Computed values

Compound & Space group & Method & Result \\
\hline
CuMoTeO6 & P21212 & r2SCAN+U+rVV10 & electrons per atom (filled shells, Cu 3d) 9.2; band centre from the valence band top (filled shells, Cu 3d) -3.28 eV; electrons per atom (filled shells, Mo 4d) 3.4; band centre from the valence band top (filled shells, Mo 4d) -4.40 eV; electrons per atom (filled shells, Te 5s) 1.4; band centre from the valence band top (filled shells, Te 5s) -8.04 eV \\
Bi1 In2 O8 Ru1 & Cmmm & r2SCAN & electrons per atom (filled shells, Bi 6s) 1.2; band centre from the valence band top (filled shells, Bi 6s) -9.25 eV; electrons per atom (filled shells, Bi 6p) 1.1; band centre from the valence band top (filled shells, Bi 6p) -4.64 eV; electrons per atom (filled shells, In 5s) 0.5; band centre from the valence band top (filled shells, In 5s) -5.68 eV \\